DFT results

compound, space group, case, theory, remark, result, lab value
ordered Ta0.5Nb0.5VO5, Amm2, -, PW91, doubtful, mean electron effective mass 1.12 electron masses, -
B1 SrS, -, +3% uniaxial strain along [001], GW (G0W0@PBEsol), -, computed band gap 3.98 eV, "unstrained SrS (rock salt, Fm-3m): band gap 4.3 eV (indirect)"